Simulation summary

| crystal | space group | method | remark | result |
|---|---|---|---|---|
| CaYCo₄ | F-43m | DFT-r2SCAN | - | orbital-resolved DOS at EF for Ca 3d (eV⁻¹ per Ca atom) 0.21; orbital-resolved DOS at EF for Y 4d (eV⁻¹ per Y atom) 0.32; orbital-resolved DOS at EF for Co 3d (eV⁻¹ per Co atom) 1.59 |
| Ta₆RhPt | Pm-3 | DFT-r2SCAN | - | unscreened plasma energy of the conduction electrons 2.95 eV; lowest plasmon energy 22.82 eV; percentage of solar radiation absorbed by an opaque slab 35 %; visible transmittance T_vis at a film thickness of 10 nm 11 %; interband ε2 averaged over 800–2500 nm 55 |
| C₁₃H₁₅ClN₄O₃ | P1 | DFT-r2SCAN | - | r²SCAN bandgap excluding SOC 3.44 eV |
| Mg₃Ag₂Ga₂ | Immm | DFT-r2SCAN | - | optical absorption per unit volume of a small spherical particle in water between 400 and 700 nm 9.0 μm²/μm³; optical absorption per unit volume of a small spherical particle in water between 700 and 1350 nm 3.0 μm²/μm³ |
| Na₂MnGa₂O₆ | C2/m | r2SCAN+U | - | Bader volume averaged over Na sites 8.1 Å^3; Bader volume averaged over Mn sites 6.7 Å^3; Bader volume averaged over Ga sites 7.1 Å^3; Bader volume averaged over O sites 13.9 Å^3 |
| TiFeNi₆ | P4/mmm | DFT-r2SCAN | - | Ni–Ni nearest-neighbor distance 2.48 Å; shortest Fe–Ni bond length 2.49 Å; shortest Ti–Ni bond length 2.51 Å |
| Ba₂CuF₆ | I4/mmm | DFT-r2SCAN | - | m* of holes parallel to the (001) plane 1.2 m_e |
| La₅Ga₂ | Ibam | DFT-r2SCAN | - | Bader volume averaged over La sites 29.3 Å^3; Bader volume averaged over Ga sites 33.2 Å^3 |
| C₁₂H₂₃PSe | P-1 | r2SCAN+rVV10 shifted to the HSE06 gap | - | E_onset (direct absorption, α = 1/μm) 5.07 eV; calculated absorption onset energy minus bandgap 0.07 eV; E_onset (direct absorption, α = 10/μm) 5.94 eV; absorption coefficient at 589 nm from direct transitions 0.00 per μm; maximum theoretical PV efficiency for a 0.5-micrometer-thick absorber (direct absorption only) 0.0 % |
| Sr₃CaN₂I₂ | Cm | r2SCAN+rVV10 | - | electron effective mass along [010] 0.50 m_e; electron effective mass at 7° from the c axis 0.51 m_e; mn* at 7° to the bc-plane normal 0.61 m_e |
| HfPd₆Sb | P4/mmm | DFT-r2SCAN | - | N(EF) with SOC 0.47 per eV per atom |
| Na₃Ho₂BiO₆ | C2/m | DFT-HSE06 | 4f levels left out | calculated minimum direct band gap 4.46 eV |